Q: What does rev-vdW-DF2 give for the band of the bend of OH bonded to Si (mixed with the motion of the slab's own bonds; the lower in wavenumber of 2 such; one mode per cell) at the reacting site after the step O-HfCl3* + MeNH2 → O-HfCl2(NHMe)* + HCl (earlier: HfCl4 binds at O-H and loses Cl as HCl) on (101)-oriented alpha-cristobalite SiO$_2$ with 4.9 Q3 Si-OH surface sites per nm² (1.6 nm² surface cell) (remark: such values missed their lab check in r2SCAN+rVV10; the product may have lower forms; less sure, as it couples to atoms that were held)?
A: The harmonic frequency is 850 1/cm.